First-principles data

crystal & case & theory & remark & infrared band strength per cell for out-of-plane polarisation [km/mol] \\
\hline
(101) surface of α-cristobalite SiO$_{2}$ with 4.9 Q³ silanols/nm² & band of the Zn-O stretch of O bonded to Hf and Zn (mixed with the bend of OH bonded to Hf and Si; the lower in wavenumber of 2 such; one mode per cell) at the reacting site after the step Hf-O-H* + ZnEt2 → Hf-O-ZnEt* + C2H6 (earlier: HfCl4 binds at O-H and loses Cl as HCl, then H2O replaces the grafted group's Cl with OH, releasing HCl (three times)), simulation cell of 1.6 nm² & r2SCAN+rVV10 & not checked against measurements; the product may have lower forms; less sure, as it couples to atoms that were held & 9.9 \\